Calculated properties

Within PET-OMat-S (machine-learned potential), calcium incorporated on the gallium sublattice in wurtzite gallium mononitride [P63mc, No. 186] (1 out of 18) is found to have an energy of substitution of 1.1 eV.
Within HSE06, SrIr2SnSb [P4/nmm, No. 129] is found to have an elastic tensor component C33 of 198.3 GPa, an elastic tensor component C44 of 50.93 GPa and a ν_VRH of 0.350.
Within r²SCAN+SOC, calcium incorporated on the magnesium sublattice (next to 2 Ir, 5 La, 4 Mg and 1 Rh) in Mg4La2IrRh [Amm2, No. 38] (1 out of 12) (remark: doubtful: it includes the strain energy of another functional's geometry) is found to have an energy of substitution of 0.5 eV.
A neutral native yttrium interstitial in YRu6As4 [P-6m2, No. 187] (simulation box of 33 atoms) was studied in HSEsol, where its density of states within about 0.4 eV of the Fermi energy equals 0.318 states/eV per atom.
A neutral W-on-Na antisite (site 3 of 3) in Na3WO3F3 [R3] (30-atom cell, from the pure elements) was studied in PBEsol, where its E_f equals 5.8 eV.
Within HSE06, Zr2CuAs4 [P-4m2, No. 115] is found to have a density of states within about 0.4 eV of the Fermi energy of 0.187 states/eV per atom.
Within PET-OMat-S (machine-learned potential), Pd3Nb6S16Br2 [Cm, No. 8] (closely spaced dopants) (remark: doubtful: it includes the strain energy of another functional's geometry) is found to have a binding energy Eb of the defect pair (negative for attraction) of -0.119 eV.
the (001) Au2Al surface [Pnma, No. 62] (17.7 Å thick) was studied in MS-B86bl, where its vacuum work function equals 4.8 eV.
Hf substituting for Ti in TiClI2 [Ama2] (1 in 8) was studied in r2SCAN (remark: doubtful), where its total magnetic moment per cell equals 5.999 μB.
Bismuth incorporated on the tin sublattice in Mg8SiSn3 [Pm-3m, No. 221] (1 out of 6) was studied in r2SCAN (remark: doubtful), where its energy of substitution equals 0.2 eV.
ScHfN2 [R-3m, No. 166] was studied in PBEsol, where its bulk modulus B0 equals 245 GPa.
A nanosheet of PoHgSe2 [C2/m, No. 12] (3 ML) was studied in revTPSS, where its calculated band gap equals 0.6 eV.